Computed values

Within DD-RSH-CAM, trigonal TlNO2 (space group P3_121) is found to have a theoretical band-gap energy of 4.04 eV.

Within DFT-HSE06, neutral V(Ni) in tetragonal NiPtCa2N (space group P4/mmm) (simulation box of 30 atoms) (remark: doubtful) is found to have a total magnetic moment per cell of 1.996 Bohr magnetons and a largest local spin magnetic moment μ_spin of 1.042 Bohr magnetons.

Within r2SCAN+rVV10, a (10-11)-oriented surface of rhombohedral NiIr4 (space group R-3m) (4.6 Å thick) is found to have a WF of 5.41 eV.

Hf(Y) (site 2 of 2) in monoclinic Ga4Zn2Y3 (space group C2/m) (1 out of 9) was studied in DFT-PBEsol, where its density of states within about 0.4 eV of the Fermi energy equals 0.479 states/eV per atom.

Within DFT-HSE06, C(N) (site 4 of 5) in monoclinic AlGa5N5P (space group Cm) (dopant: C, 6.67%) is found to have a theoretical largest eigenvalue gap in the neighborhood of the Fermi level of 0.632 eV and a theoretical E_LUMO − E_HOMO of 0.000 eV.

monoclinic OsHCl6 (space group C2/m) was studied in rVV10, where its largest local spin magnetic moment μ_spin equals 1.515 Bohr magnetons.

Within DFT-PBEsol, neutral V(Cu) (11-fold site) in tetragonal SnCu5As (space group P4/mmm) (relative to the pure elements, supercell of 28 atoms) is found to have an energy of formation of 0.07 eV.

A thin film exposing the (100) face of FeCuSb (thickness ≈ 8 Å) was studied in DFT-r2SCAN, where its density of states within about 0.2 eV of the Fermi energy equals 0.560 states/eV per atom, its spin polarization ratio near the Fermi energy equals -13.39 % and its largest local spin magnetic moment μ_spin equals 2.864 Bohr magnetons.

Within DFT-HSE06, Pb(Al) in tetragonal AlAgSiS4 (space group I-4) (1 out of 5) is found to have a theoretical largest eigenvalue gap in the neighborhood of the Fermi level of 2.245 eV, a theoretical E_LUMO − E_HOMO of 0.648 eV, a total magnetic moment per cell of 1 Bohr magnetons and a largest local spin magnetic moment μ_spin of 0.133 Bohr magnetons.

Within DFT (LDA), Al substituting for As in Y8ZnAs3Te4 (space group R-3m) (1 in 6) is found to have a density of states within about 0.4 eV of the Fermi energy of 0.477 states/eV per atom.

cubic Ir3CoTi4As4 (space group P-43m) was studied in DFT-PBEsol, where its double refraction (n_e − n_o) equals 0.000.

Within DFT-HSE06, Br(Te) in rhombohedral PdLi2TeO6 (space group R3) (1 out of 4) is found to have a theoretical E_LUMO − E_HOMO of 1.659 eV, a total magnetic moment per cell of 1 Bohr magnetons and a largest local spin magnetic moment μ_spin of 0.242 Bohr magnetons.